{"formula": "wurtzite aluminum nitride", "case": "aluminum-vacancy-assisted migration of aluminum-site magnesium, net charge -4", "xc": "RPA+ on r2SCAN's orbitals", "remark": "The guest and the vacancy have formal charges of one sign, so they may repel, and be kept together only by the definition; this method missed its lab check", "(0 0 1) in-plane migration barrier [eV]": 2.34}
{"formula": "rhombohedral ordered LiTa0.5Nb0.5O3", "sg": "R3", "case": "lithium vacancy (V_Li) diffusion, ion charge: 1, path: the easiest", "xc": "HSE06 on a learned potential's paths", "migration barrier Em [eV]": 1.21}
{"formula": "LaAlO3", "sg": "R-3c", "case": "Ni migration by the interstitial mechanism, rhombohedral, charge +1, unpaired electrons: 1", "xc": "HSE06", "ΔEm for 3D migration [eV]": 1.97}
{"formula": "orthorhombic disilicon dinitride oxide", "case": "interstitial helium diffusion, net charge 0", "xc": "RPA+ on r2SCAN's orbitals", "remark": "this method missed its lab check", "activation energy for migration along [0 0 1] [eV]": 0.24}